Simulation summary

Calculations on Li₄O₁₂Ti₅ in C2/c with HSE06 hybrid DFT yield a magnetic moment per atom of 0.00 μB/atom.